Simulation summary

| crystal | symmetry | case | theory | remark | result |
|---|---|---|---|---|---|
| amorphous In-Ga-Zn oxide (In:Ga:Zn = 1:2:1) | - | Ga atom (bonded to 4 O at 1.81 to 1.88 Å) (the highest in coupling of 3 such), defect-free, quenched sample 6 | r2SCAN with semicore states | such values missed their lab check; a learned potential made the glass | C_Q (e²qQ/h) of ⁷¹Ga 22.7 MHz |
| amorphous indium-gallium oxide (1:2 In:Ga) | - | O atom (bonded to 1 In and 2 Ga; 2.32 Å from the defect) at an O vacancy with one H 3.6 Å away (charge -1; as H on metal; the missing O was bonded to 1 In and 2 Ga; the metals nearest to the vacant site are In at 1.5 Å, Ga at 1.7 Å, In at 2.5 Å, Ga at 3.0 Å and Ga at 3.3 Å) | HSE06 on r2SCAN geometries | such values missed their lab check; a learned potential made the glass; metals trap two of the electrons, and in HSE06 such forms are almost never as stable as charge +1 | ¹⁷O quadrupole coupling constant (C_Q) 3.99 MHz |
| InGaZnO4 | P2/m | O_i-O_i, cation-ordered cell, M = 1 μB at charge -1, M = 0 μB at charge -2 | HSE06 + one-dimensional multiphonon theory | one charge is never the lowest (negative U); the pair isn't bound at some charges; from an extrapolated curve; other routes probably dominate; such values missed their lab check badly, and real capture can be far faster | hole trapping cross-section at 300 K, direct multiphonon mechanism, trap charge -2 before capture 3.4e-16 cm²; hole trapping cross-section at 150 K, direct multiphonon mechanism, trap charge -2 before capture 1.6e-16 cm²; hole trapping cross-section at 450 K, direct multiphonon mechanism, trap charge -2 before capture 8.8e-16 cm²; hole capture coefficient Cp at 300 K by direct multiphonon capture, initial charge state -2 2.8e-09 cm³/s; local Arrhenius activation energy of the cross-section for capturing a hole at charge -2, near 300 K 0.05 eV |
| transformation of H3PO4 plus Se(GeH3)(GeH2OH) into P(O)(OH)2(OGeH2OH) plus SeH(GeH3) under aqueous conditions | - | 1 mol dm⁻³ in pure water, undissociated forms, no explicit solvent | ωB97M-V/SMD//B3LYP-D4 | checked against only a few measurements | ΔG of reaction (25 °C) 8.6 kJ/mol; ΔE_rxn (electronic) 9.5 kJ/mol |
| amorphous In-Ga-Zn oxide (In:Ga:Zn = 3:2:1) | - | O atom (bonded to 3 In and 1 Zn; 3.07 Å from the defect) at an O vacancy (charge 0; the missing O was bonded to 2 In and 1 Ga; nearest metals In at 1.5 Å, In at 1.8 Å, Ga at 2.2 Å, In at 3.6 Å and Ga at 3.7 Å) | HSE06 on r2SCAN geometries | such values missed their lab check; a learned potential made the glass; the structure isn't a minimum in HSE06 | ¹⁷O quadrupole coupling constant (C_Q) -3.36 MHz |
| hydroxyl-covered wurtzite-type ZnO(0001) bearing 5.6 bridge-bonded OH groups per square nanometer | - | C atom (in C6H15InN; bonded to 2 H, C and In) of the adsorbed product of the step O-H* + InMe2(dmp) → O-InMe(dmp)* + CH4 (dmp = 3-dimethylaminopropyl), 0.92 nm⁻² coverage | PBEsol ΔSCF on r2SCAN+rVV10 geometries | not checked against measurements; the slab has an unscreened polarization field; the product may have lower forms | core-level C 1s binding-energy shift (relative to C bonded to 2 H, C and In in gaseous InMe2(dmp)) -1.65 eV |
| the reaction NH* → H* + N* on Al-terminated NiAl(100) | - | - | r2SCAN+rVV10//rev-vdW-DF2 | not checked against measurements | reaction energy E_rxn, non-interacting separate adsorbates -0.38 eV |
| alpha-quartz SiO2 | P3221 | Hf_Si-N_O, charge +1, spin 1, about C1 symmetry, nucleus: O with 1 Si at 1.61 Å and 1 Hf at 1.88 Å, 2.86 Å from the atom with the most spin | HSE06 | - | oxygen-17 hyperfine interaction tensor eigenvalue closest to zero -0.06 MHz; ¹⁷O HFC principal value Aii (second largest in magnitude) -0.51 MHz; largest-magnitude principal value of the ¹⁷O hyperfine tensor -5.04 MHz; core contribution to the ¹⁷O Fermi contact term 1.26 MHz |
| HfF4(100) | - | ligand transfer F* + Sn(CH3)4 → CH3* + SnF(CH3)3, which hands CH3 to a top Hf atom (originally bonded to 6 F), cell area 1.52 nm² | ωB97M-V//r2SCAN+rVV10 | not checked against measurements | relative energy of the most stable bound configuration found, referenced to the separated reactants -0.87 eV; E(separated products) − E(most strongly bound state found) 2.04 eV |
| amorphous indium-zinc oxide (1:5 In:Zn) | - | O atom (bonded to 1 In and 3 Zn; 3.72 Å from the defect) at an O vacancy (charge +2; the missing O was bonded to 4 Zn; nearest metals Zn at 1.9 Å, Zn at 2.0 Å, Zn at 2.1 Å, Zn at 2.9 Å and Zn at 3.3 Å) | r2SCAN | not checked against measurements; a learned potential made the glass; without the cell's charged background, about 0.2 eV higher per unit of positive charge; with the core hole its sign may differ | O 1s binding energy shift in the initial-state approximation, relative to the O mean in the pristine film -0.20 eV; initial-state chemical shift of the O 1s XPS binding energy from the same atom's defect-free value -0.22 eV |
| transition state for the gas-phase protolysis reaction Hf(CH3O)4 + CH3CH2OH → Hf(CH3CH2O)(CH3O)3 + CH3OH | - | reaction path with spin multiplicity 1 | ωB97X-D3(BJ) | - | magnitude of ν_imag 856 cm-1; overall charge on the first reactant's atoms by Hirshfeld (stockholder) partitioning -0.02 e |
| borophosphosilicate glass with three B and two P to 14 Si (modelled as Si28B6P4O75) | - | reaction B-O + CH3OH → B-OCH3 + H-O of one molecule with one B-O bond, mean over 3 typical bonds | rev-vdW-DF2 on r2SCAN+rVV10 geometries | the same calculation in r2SCAN+rVV10 missed its lab check on reaction energies; the glass is a bond-switching model; at some sites the attacked bond doesn't fully break; at some sites the energy may include a settling of the glass | E(product) − E(empty glass) − E(free molecule) 0.07 eV |